Simulation summary

| compound | symmetry | case | experiment | functional | remark | result |
|---|---|---|---|---|---|---|
| InGaN2 | Pmn21 | - | - | DFT-PBE | - | cell length a 3.387 angstrom; lattice parameter b 5.945 angstrom; lattice parameter c 5.479 angstrom |
| (110) orthorhombic W2MoSi6 surface | Fmmm | 7.9 Å thick film | - | DFT-PBE | - | density of states N(E) averaged over approximately EF ± 0.2 eV 0.455 states/eV per atom |
| SnGe2SeTe2 | P3m1 | - | - | DFT-PBE | - | cell length a 4.239 angstrom; lattice parameter c 10.94 angstrom; mass density 5.837 g/cc; ⟨dNN⟩ 2.861 angstrom; smallest interatomic separation 2.856 angstrom |
| monoclinic In3PAsSb | Cm | - | - | DFT (LDA) | doubtful: it includes the strain energy of another functional's geometry | heat of formation -0.15 eV per atom |
| monoclinic YLuTa2O8 | P2 | - | - | DFT-PBE | - | V/N 12.5 Å^3/atom |
| cubic ZnTe | - | Cu(Zn) center, sublattice concentration 1/16 | - | DFT-PBE | - | cell length a 6.161 angstrom; average of the 4 shortest interatomic distances from the doping site 2.594 angstrom; volume change per atom -1.022 % |
| (010) monoclinic FeAsS surface | P2_1/c | 11.2 Å thick film | - | DFT (LDA) | doubtful: it includes the strain energy of another functional's geometry | surface energy γ 1.72 J m⁻² |
| rhombohedral TiSi3C4 | R3m | neutral H(i) center, 32-atom supercell | - | DFT-PBEsol | - | max. displacement of host atoms 0.162 angstrom |
| K2Au8Sn3Ge | Fmm2 | - | - | WC | doubtful: it includes the strain energy of another functional's geometry | enthalpy of mixing ΔH_mix from the I4/mcm end members KAu4Sn2 and KAu4Ge2 2.502 meV/atom |
| monoclinic Ag2TaNbO6 | C2 | - | - | DFT-PBE | - | mass density 5.818 g/cc; ⟨dNN⟩ 2.003 angstrom; cell length a 5.539 angstrom; lattice parameter b 9.393 angstrom; lattice parameter c 6.718 angstrom; interaxial angle β in the conventional cell 107.0 degrees |
| monoclinic SnPtTe4 | P2/m | In(Sn) center, sublattice concentration 1/4 | - | optB88-vdW | doubtful: it includes the strain energy of another functional's geometry | energy of substitution -0.35 eV |
| (100) orthorhombic LiTaO3 surface | Cmcm | 9.9 Å thick film | bulk LiTaO3 (R3c): smallest direct gap 4.9 eV (298 K) | DFT (LDA) | - | calculated minimum direct band gap 3.222 eV |
| monoclinic Ge2SSe | P2_1/m | ultrathin sheet, 3 monolayers | - | DFT (LDA) | - | cleavage energy Ecl 0.51 J m⁻² |
| PtCoO2 | R-3m | (11-20) surface, 8.4 Å film | - | PBE+U | - | workfunction 4.64 eV |
| (001) monoclinic MgPb surface | C2/m | 5.4 Å thick film | - | DFT-PBE | - | workfunction 3.97 eV |
| monoclinic Ir2PtNiSi4 | Pm | Au(Ir) center (next to 2 Ir, 2 Ni and 6 Si), sublattice concentration 1/8 | - | DFT-PBEsol | - | cell length a 5.359 angstrom; lattice parameter b 3.498 angstrom; lattice parameter c 5.966 angstrom; average of the 10 shortest interatomic distances from the doping site 2.630 angstrom; volume change per atom 0.600 % |
| orthorhombic CoCuSi2 | Pmc2_1 | Pd(Co) center, sublattice concentration 1/8 | - | r²SCAN+rVV10 | - | density of states N(E) averaged over approximately EF ± 0.4 eV 0.288 states/eV per atom |
| ThB6 | Pm-3m | - | - | DFT-r2SCAN | doubtful: the k-mesh, or the interpolation on it, may be too coarse | density of states N(E) averaged over approximately EF ± 0.4 eV 0.243 states/eV per atom |
| monoclinic YLuCl6 | C2 | - | - | DFT-r2SCAN | doubtful: it includes the strain energy of another functional's geometry | enthalpy of mixing ΔH_mix from the C2/m end members YCl3 and LuCl3 0.163 meV/atom |
| HfTiN | Cmmm | - | - | DFT-PBE | - | density of states N(E) averaged over approximately EF ± 0.2 eV 0.456 states/eV per atom |
| trigonal Bi4TeSe | P-3m1 | - | - | PET-OMat-S (machine-learned potential) | - | C44 9.55 GPa; Poisson's ratio from the Hill-averaged bulk and shear moduli 0.367 |
| (11-20) PdCoO2 delafossite surface | - | 4.2 Å thick film | - | DFT (LDA) | - | density of states N(E) averaged over approximately EF ± 0.2 eV 0.843 states/eV per atom |
| CrSiTe3 | - | ultrathin sheet | - | HSEsol | - | largest on-site spin moment 3.429 Bohr magnetons |
| low quartz (SiO2) | - | neutral V(Si) center, in the silicon-rich limit, using a cell of 27 atoms | - | DFT-PBE | - | ΔEf 15.85 eV |
| (010) monoclinic W2MoGe2Si4 surface | C2/m | 9.1 Å thick film | - | DFT-r2SCAN | - | surface energy γ 2.17 J m⁻² |
| tetragonal Cu2Mn2AsSb | P4mm | neutral V(Cu) center, 24-atom supercell, elemental reference states | - | DFT-PBEsol | not the ground state | ΔEf -0.34 eV |
| monoclinic W2SSe3 | C2/m | ultrathin sheet, 2 monolayers | - | r²SCAN+D3(BJ) | - | conduction band minimum below the vacuum level 3.92 eV |
| NiIrGeSi | Pmm2 | - | - | DFT-PBE | doubtful: the cell and its end members may not have kept one structure | enthalpy of mixing ΔH_mix from the Pmm2 end members Ni2GeSi and Ir2GeSi -34.76 meV/atom |
| rock-salt BaTe | - | Bi(Te) center, sublattice concentration 1/16 | - | DFT-r2SCAN | - | total magnetization of the cell 1 Bohr magnetons; largest on-site spin moment 0.450 Bohr magnetons |
| (11-20) delafossite CuInO2 surface | - | 10.1 Å thick film | - | PBEsol+D3 | - | IP 4.70 eV |
| (010) orthorhombic WNbO4 surface | Cmmm | 10.6 Å thick film | - | DFT-PBE | doubtful: it includes the strain energy of another functional's geometry | surface energy γ 1.14 J m⁻² |
| GeSb2Te4 | - | neutral V(Ge) center in a sheet, 28-atom supercell, elemental reference states | - | DFT (LDA) | doubtful: it includes the strain energy of another functional's geometry | ΔEf 1.59 eV |